Simulation summary

With HSE06, we obtain for the V_C^0 defect (next to 1 Mo, 3 Ti and 2 W) in WTi3Mo2C6 (C2/m) (simulation box of 36 atoms) a density of states within about 0.4 eV of the Fermi level of 0.277 states/eV per atom.
Calculations on CaMgAu4In2 (R-3m) with PET-OMat-S (machine-learned potential) yield a lowest optical phonon at the zone centre (negative if imaginary) of 38.13 cm⁻¹.
With r2SCAN+D3(BJ), we obtain for a sheet of TaMo2S6 (Cm) (2 layers) a mean distance to the nearest neighbour of 2.410 Å, a height between the outermost atoms of 9.159 Å and a mean spacing of the layers of 6.039 Å.
With r²SCAN, we obtain for Cs2TlMnCl6 (Fm-3m) a density of states within about 0.2 eV of the Fermi level of 0.207 states/eV per atom, a spin polarisation near the Fermi level of 100 % and a largest spin moment on one atom of 4.048 μB.
Calculations on the (110) surface of CaLaYAg (P4mm) (10.2 Å film) with optB88-vdW (remark: doubtful: it includes the strain energy of another functional's geometry) yield a surface energy of 0.8 J/m2.
With r2SCAN+SOC, we obtain for the (11-20) surface of GdAl2Si2 (P-3m1) (6.3 Å film) (remark: doubtful: it includes the strain energy of another functional's geometry) a surface energy of 1.1 J/m2.
With PET-OMat-S (machine-learned potential), we obtain for Y2Sc4P2As3Sb (Cm) a shear modulus (Hill average) of 46.36 GPa, a Young's modulus (Hill average) of 116.0 GPa, a highest zone-centre vibration of the computed cell of 291.2 cm⁻¹, an energy of mixing from Sc6P2As3Sb and Y6P2As3Sb in the C2/m structure of 25.03 meV/atom, a Poisson's ratio (Hill average) of 0.251 and a longitudinal speed of sound in a polycrystal of 5.411 km/s.
With r²SCAN, we obtain for a neutral Au vacancy in AuNiSb (F-43m) (24-atom cell) a mean outward shift of the defect site's first shell of neighbours of -0.037 Å and a largest shift of a host atom of 0.051 Å.
Calculations on the Cd4MnS4Se (100) surface (I-4) (4.6 Å slab) with HISS yield a net magnetic moment of 0.5 μB/atom.
Calculations on the Hf2PtGa2 (001) surface (C2/m) (8.6 Å slab) with r²SCAN yield a surface energy of 1.9 J/m2.
With PBEsol, we obtain for the S_O defect (4-fold site) in K2Al2O3F2 (C2/m) (1-in-12 replacement) a substitution energy of 3.1 eV.
Calculations on HfTiSe4 (Pc) with PBEsol yield an energy of mixing from HfSe2 and TiSe2 in the Pca21 structure of 11.02 meV/atom.
Calculations on the Ba_K defect (6-fold site) in K4PtP2 (R-3m) (1-in-16 replacement) with PBEsol (remark: doubtful: a missing or small moment may come from starting with too little spin, or none) yield a density of states within about 0.4 eV of the Fermi level of 0.640 states/eV per atom.
With PBEsol+D3(BJ), we obtain for the BaMg2AuZn (100) surface (I4mm) (9.0 Å slab) (remark: doubtful: it includes the strain energy of another functional's geometry) a surface energy of 1.0 J/m2.
With LDA, we obtain for the NaGeP (10-10) surface (P63mc) (12.5 Å slab) an electron affinity of 3.8 eV.
Calculations on TaVGe (P-62m) with LDA (remark: doubtful: it includes the strain energy of another functional's geometry) yield a formation energy of -0.4 eV/atom.
Calculations on BaPd3Ge (Imma) with r2SCAN+rVV10 yield a density of states within about 0.4 eV of the Fermi level of 0.396 states/eV per atom.
Calculations on a two-dimensional structure of TeS2 (C2) (layer count 2) with LDA yield an electron affinity of 4.3 eV.
With PBEsol, we obtain for the Mo_V defect in NaCaVO4 (Cmcm) (1-in-4 replacement) a net spin moment of the cell of 0.980 μB and a largest spin moment on one atom of 0.371 μB.
With r²SCAN, we obtain for the V_Li^0 defect in Na2Li2ZrO4 (C2/m) (simulation box of 27 atoms) a net spin moment of the cell of 1 μB and a largest spin moment on one atom of 0.192 μB.
Calculations on the Ge_B defect in BaBF5 (Pmn21) (1-in-4 replacement) with PBEsol0 yield a net spin moment of the cell of 1 μB and a largest spin moment on one atom of 0.398 μB.
With TPSSh, we obtain for MgBeCdSe3 (Cc) a theoretical band gap of 2.8 eV.
Calculations on the Ga_Si defect (next to 5 Si, 1 V and 4 W) in VWSi4 (P4/mmm) (1-in-16 replacement) with r²SCAN yield a density of states within about 0.4 eV of the Fermi level of 0.315 states/eV per atom.
With r²SCAN, we obtain for Mg2Hg2Se3S (Pm) a density of 5.540 g/cm³, a mean distance to the nearest neighbour of 2.539 Å, a lattice constant a of 5.996 Å, a lattice constant b of 4.258 Å, a lattice constant c of 8.438 Å and a β of the conventional cell of 90.09 °.